First-principles data

Task: estimate the RPA@r2SCAN result for Nb2MoCrN4 (space group P-6m2).
Answer: formation energy from the elements -0.71 eV atom⁻¹

Task: estimate the PET-MAD-S 1.6 (machine-learned potential) result for Mg4SeSTe2 (space group Ama2).
Answer: formation energy from the elements -1.29 eV atom⁻¹

Task: estimate the BEEF-vdW result for HfCu2Te3 (space group C2/m) (under uniaxial strain of -2.4% in the [100] direction).
Answer: strain-induced change in total energy 3.479 meV/atom and uniaxial stress (tension positive) -1.796 GPa

Q: What does TASK give for Sn2CdBaO6 (space group R32)?
A: The average electron effective mass is 0.24 m0.